Formula, System, Functional, Remark, Transition level above valence band of Ge (+1/0) [eV]
interstitial H atom near the interface of a GeO2 layer on Ge(111), "2.2 Å from interface 1 in a-GeO2, bonded to 1 O for q = +1 and to 1 O for q = -1", TASK, "one site in one model; a metastable level in HSE06; the H stays a proton, with its electrons on the stack's own atoms; the same calculation in HSE06 missed its lab check", 0.68